monoclinic hafnium oxide, Ni-on-Hf substitution, charge +1, spin 1/2, about C1 symmetry, nucleus: O with 3 Hf at 2.03 to 2.16 Å, 3.01 Å from the atom with the most spin; r2SCAN on HSE06 geometries (remark: a lower, rearranged state exists; the ground state is unsure); ¹⁷O NQCC -1.06 MHz; Voronoi spin population of the atom 0.026 electrons
α-quartz silica, C-on-Si substitution paired with a native O interstitial, charge -1, spin 1/2, about C1 symmetry, nucleus: O with 2 Si at 1.58 to 1.71 Å, 2.34 Å from the atom with the most spin; r2SCAN on HSE06 geometries (remark: this charge is never the stable one); ¹⁷O NQCC -5.11 MHz; Voronoi spin population of the atom 0.043 electrons